DFT results

[PBEsol] single Mo adatom on one layer of pseudomorphic Ir on Cu(111) (remark: not checked against measurements; the added element's arrangement is assumed): hopping diffusion barrier in the easiest direction = 0.543 eV
[r²SCAN with HSE06 band edges] B-ditantalum pentoxide (C2/c, no. 15), P at an interstitial site (P_i) (remark: a lower state may be missing; a charge may not be stable; a further charge may be stable): lowest stable charge = -3 e
[r2SCAN] low-density a-InGaZnO4 (ρ = 5.24 g/cm³), Zn atom (bonded to 4 O at 1.91 to 2.22 Å), defect-free, quenched sample 3 (remark: such values missed their lab check; a learned potential made the glass; the sign means little, as η is near 1): quadrupole coupling C_Q of ⁶⁷Zn = 31.5 MHz, field-gradient asymmetry η = 0.92
[scalar-relativistic PBE0] free pair of neutral manganese and osmium atoms, lowest electronic state found, relative to the separate atoms (remark: not checked against measurements; lacks spin-orbit coupling, which matters here): interaction energy (1.6 Å apart) = 3.657 eV, interaction energy (1.8 Å apart) = 0.889 eV, interaction energy (2 Å apart) = -0.637 eV
[B2GP-PLYP-D3(BJ)//ωB97X-D3(BJ)] gas-phase ion-pair formation e⁻ + YEtCl2 → YCl2⁻ + C2H5⁺ + e⁻ (remark: not checked against measurements): thermochemical threshold energy at 0 K = 9.28 eV
[r2SCAN] interstitial N2 molecule in a-InGaZnO of composition In:Ga:Zn = 5:1:3, charge 0, as an N2 molecule, with N bonded to Zn at 2.18 Å, and N bonded to In at 2.53 Å (remark: a learned potential made the glass): N-N bond length = 1.100 Å, highest harmonic wavenumber of the defect's atoms, with the host held = 2304 cm-1, mean Bader charge of that N = -0.09 e
[rev-vdW-DF2] Hf(OiPr)4 adsorbed on W(110), with half a layer of O in threefold hollows (2×1), coverage 0.59 per nm², intact (remark: not checked against measurements; counts from the monomer, though the vapour can be largely dimers): adsorption energy (negative if bound) = -2.49 eV
[r²SCAN with HSE06 band edges] wurtzite GaN (P63mc), interstitial Pd (remark: a lower state may be missing; less sure for a partly filled d or f shell; the host's gap may be too narrow): transition level above valence band (+2/+1) = 0.83 eV, transition level below conduction band (+2/+1) = 2.39 eV, transition level above valence band (+1/0) = 1.20 eV, transition level below conduction band (+1/0) = 2.01 eV
[rev-vdW-DF2] CF3C(O)CCO(a) → CC(CF3)O(a) + CO(a) on the iridium (211) surface (remark: not checked against measurements): reaction energy (each species adsorbed separately) = -1.22 eV
[r²SCAN+rVV10] a-SiO2 (4.1 OH/nm²), surface O atom (bonded to Si, and to Ga of the adsorbate; 1.2 Å below the adsorbate-free surface's top heavy atom; one of 2 alike) beside the adsorbed product of the step O-H* + O-GaMe2* → (O)2GaMe* + CH4 (earlier: GaMe3 binds at O-H and loses Me as CH4), coverage 0.69 per nm² (remark: one small patch, and a learned potential made the glass; the surface is metastable, as it has a lower form; the product may have lower forms): bond length O-Si = 1.58 Å, bond length O-Ga (to the adsorbate) = 1.76 Å
[r²SCAN molecular dynamics] initially bare Si(100), with buckled dimers (p(2×2)), then modified (added HF: 6.8 per nm²), recoil ejection of SiF3 from the surface, kick along the outward normal to the group SiF3 as a whole, which has 1 Si-Si bond to the surface and whose Si lies 1.17 Å below the highest atom, 1.18 nm² cell at 0 K, one trajectory after a recoil of 4.895 eV: magnetic moment within the SiF3's atomic spheres (at 16.3 fs) = 0.00 μB, magnetic moment within the SiF3's atomic spheres (at 34.3 fs) = 0.00 μB, magnetic moment within the SiF3's atomic spheres (at 53.8 fs) = 0.00 μB, magnetic moment within the SiF3's atomic spheres (at 82.3 fs) = 0.00 μB, magnetic moment within the SiF3's atomic spheres (at 122.8 fs) = 0.41 μB
[LAK] D023 zirconium trialuminide, r2SCAN structure: mean Fermi velocity = 7.99 ×10⁵ m/s